(11$\bar{2}$0)-oriented Zr$_2$CSn MAX phase surface, 6.7 Å film
functional: PET-OMAD-S (machine-learned potential)
surface energy per unit area: 2.06 J/m²

(001)-oriented zinc sulfide surface (P4$_2$/mnm, no. 136), 3.8 Å film
functional: PBEsol
surface energy per unit area: 0.48 J/m²

(100)-oriented CsCNO surface (Pnma, no. 62), 11.7 Å film
functional: PBE
remark: doubtful: it includes the strain energy of another functional's geometry
surface energy per unit area: 0.09 J/m²

Cd2SSe (R-3m), (11-20) surface, 4.0 Å film
functional: optB86b-vdW
remark: doubtful: it includes the strain energy of another functional's geometry
surface energy per unit area: 0.56 J/m²